PbSn (I-4m2) was studied in PET-MAD-S 1.6 (machine-learned potential), where its cell volume per atom equals 30.3 Å³ per atom.